Computed values

compound; symmetry; method; formation energy [eV/atom]
monoclinic Sr8Ag2Zn; Cm, no. 8; r2SCAN meta-GGA; -0.1
rhombohedral Sc8CP3Se3; R-3m, no. 166; r2SCAN meta-GGA; -1.6
TiTaIn2; P4/mmm; r2SCAN meta-GGA; -0.1
orthorhombic cobalt hydrogencyanamide; Pnnm, no. 58; r2SCAN meta-GGA; 0.1
monoclinic RbZnVCl6; C2, no. 5; r²SCAN+U+rVV10; -1.6
triclinic C18H14O4; P-1, no. 2; r²SCAN+rVV10; -0.2
Y3Fe2CoNi6; R-3m; r2SCAN meta-GGA; -0.2
orthorhombic Ba3Ga2Al3; Cmcm, no. 63; r2SCAN meta-GGA; -0.4
monoclinic LiV2O2F3; Cc, no. 9; r²SCAN+U; -2.9
monoclinic PdAg2Au8; C2/m, no. 12; r2SCAN meta-GGA; -0.1
tetragonal ZrTiSn; P4/nmm, no. 129; r2SCAN meta-GGA; -0.5
tetragonal Mg3Au2Sn; P4/mmm, no. 123; r2SCAN meta-GGA; -0.4
monoclinic CrFe5Ni6; C2/m, no. 12; r2SCAN meta-GGA; -0.1
monoclinic Na3NdBi2S6; C2/m, no. 12; r2SCAN meta-GGA; -1.3
tetragonal Ca2Pd4BiSb3; P-4m2, no. 115; r2SCAN meta-GGA; -0.7
tetragonal Sr2Pt3AgZn4; P-4m2, no. 115; r2SCAN meta-GGA; -0.6